Task: estimate the r2SCAN result for (SiO₂)₀.₇₈(Na₂O)₀.₁₆₅(P₂O₅)₀.₀₅₅ glass (remark: a learned potential made the glass).
Answer: static k value 5.035

Q: What does r2SCAN give for Ge₃₇Te₁₇Se₄₆ glass (at.%) (remark: a learned potential made the glass)?
A: The static k value is 14.223.

Task: estimate the r2SCAN result for (SiO₂)₀.₆₈₃(Al₂O₃)₀.₂₂(MgO)₀.₀₉₈ glass (remark: a learned potential made the glass).
Answer: static k value 5.608

Task: estimate the r2SCAN result for amorphous Ga46Zn38Ge16 oxide (remark: a learned potential made the glass).
Answer: static k value 11.913

Q: What does r2SCAN give for (Al₂O₃)₀.₅₆₂(SiO₂)₀.₃₄₄(BaO)₀.₀₉₄ glass (remark: a learned potential made the glass)?
A: The static k value is 7.523.

Q: What does r2SCAN give for (Ga₂O₃)₀.₄₁₈(SnO₂)₀.₅₈₂ glass (remark: a learned potential made the glass)?
A: The static k value is 13.514.

Task: estimate the r2SCAN result for amorphous Zr43Hf29Ta28 oxide (remark: a learned potential made the glass).
Answer: static k value 21.055

Q: What does r2SCAN give for (Ta₂O₅)₀.₅₀₄(HfO₂)₀.₃₄₆(ZrO₂)₀.₁₅ glass (remark: a learned potential made the glass)?
A: The static k value is 18.060.

Q: What does r2SCAN give for amorphous Si93Al7 oxynitride with 62% N (remark: a learned potential made the glass)?
A: The static k value is 7.448.

Q: What does r2SCAN give for amorphous Si75Al17Ge8 oxide (remark: a learned potential made the glass)?
A: The static k value is 4.298.

Q: What does r2SCAN give for (Ta₂O₅)₀.₃₂₅(ZrO₂)₀.₃₈₄(HfO₂)₀.₂₉₁ glass (remark: a learned potential made the glass)?
A: The static k value is 19.556.

Task: estimate the r2SCAN result for Si₀.₈₈Mg₀.₁₂O₀.₃₁₂N₁.₀₄₅ glass (remark: a learned potential made the glass).
Answer: static k value 8.516

Task: estimate the r2SCAN result for amorphous Al72Zr28 oxynitride with 11% N (remark: a learned potential made the glass).
Answer: static k value 13.374

Q: What does r2SCAN give for Si₇₀C₁₃H₁₂N₅ glass (2.350 g/cm3) (remark: a learned potential made the glass)?
A: The static k value is 16.000.

Task: estimate the r2SCAN result for (Ta₂O₅)₀.₅₈₇(SiO₂)₀.₄₁₃ glass (remark: a learned potential made the glass).
Answer: static k value 11.828

Q: What does r2SCAN give for Si₅₈C₄₂ glass (at.%, 2.380 g/cm3) (remark: a learned potential made the glass)?
A: The static k value is 15.056.

Task: estimate the r2SCAN result for (Al₂O₃)₀.₄₅₁(La₂O₃)₀.₃₁₉(ZnO)₀.₂₃ glass (remark: a learned potential made the glass).
Answer: static k value 15.894

Q: What does r2SCAN give for amorphous Ta58Y37Hf5 oxide (remark: a learned potential made the glass)?
A: The static k value is 17.585.

Task: estimate the r2SCAN result for (Al₂O₃)₀.₂₅(ZnO)₀.₄₆₂(SiO₂)₀.₂₈₇ glass (remark: a learned potential made the glass).
Answer: static k value 8.985

Task: estimate the r2SCAN result for (Al₂O₃)₀.₃₃₁(HfO₂)₀.₅₆₁(Sc₂O₃)₀.₁₀₈ glass (remark: a learned potential made the glass).
Answer: static k value 13.597

Task: estimate the r2SCAN result for (In₂O₃)₀.₇₆₁(SiO₂)₀.₁₆₅(Al₂O₃)₀.₀₇₃ glass (remark: a learned potential made the glass).
Answer: static k value 14.964

Task: estimate the r2SCAN result for amorphous Zr57Ta27Al16 oxide (remark: a learned potential made the glass).
Answer: static k value 19.512

Q: What does r2SCAN give for Si₀.₈₄Ca₀.₁₆O₀.₃₇₉N₀.₉₇₄ glass (remark: a learned potential made the glass)?
A: The static k value is 8.934.

Q: What does r2SCAN give for (Al₂O₃)₀.₄₁₁(Y₂O₃)₀.₂₀₂(HfO₂)₀.₃₈₇ glass (remark: a learned potential made the glass)?
A: The static k value is 13.992.

Q: What does r2SCAN give for (SiO₂)₀.₉₃(Li₂O)₀.₀₇ glass (remark: a learned potential made the glass)?
A: The static k value is 4.432.

Q: What does r2SCAN give for (SiO₂)₀.₇₉₆(ZrO₂)₀.₁₅₇(Al₂O₃)₀.₀₄₇ glass (remark: a learned potential made the glass)?
A: The static k value is 5.108.

Q: What does r2SCAN give for (ZnO)₀.₆₂₅(SnO₂)₀.₂₃₉(Ga₂O₃)₀.₀₇₄(Al₂O₃)₀.₀₆₂ glass (remark: a learned potential made the glass)?
A: The static k value is 13.309.

Task: estimate the r2SCAN result for Si₀.₉₅Ca₀.₀₅O₀.₁₃₄N₁.₂₁ glass (remark: a learned potential made the glass).
Answer: static k value 9.138

Task: estimate the r2SCAN result for amorphous Si54Al46 oxynitride with 26% N (remark: a learned potential made the glass).
Answer: static k value 6.677

Q: What does r2SCAN give for (HfO₂)₀.₅(SiO₂)₀.₅ glass (remark: a learned potential made the glass)?
A: The static k value is 9.628.

Q: What does r2SCAN give for amorphous Hf56La44 oxynitride with 24% N (remark: a learned potential made the glass)?
A: The static k value is 23.316.

Task: estimate the r2SCAN result for amorphous Si67N17H16 at 2.361 g/cm³ (remark: a learned potential made the glass).
Answer: static k value 13.112